Computed values

compound & space group & case & functional & cleavage energy Ecl [J/m²] \\
\hline
MoWS2Te2 & Cm & nanosheet, 2L & PBE+D3(BJ) & 0.79 \\
Mo3W2S3Se7 & Cm & nanosheet, 2L & rVV10 & 0.47 \\